First-principles data

DD-PBE0 on HSE06 geometries gives a native O interstitial in m-hafnium dioxide (charge -1, spin 1/2, about C1 symmetry, nucleus: Hf with 7 O at 2.05 to 2.25 Å, 3.17 Å from the atom with the most spin) (remark: this charge is never the stable one; the isotropic part lacks core polarization) an isotropic hyperfine coupling constant of ¹⁷⁷Hf of -10.3 MHz and a ¹⁷⁷Hf dipolar HFC A_dip (A∥ = A_iso + 2A_dip) of -0.37 MHz.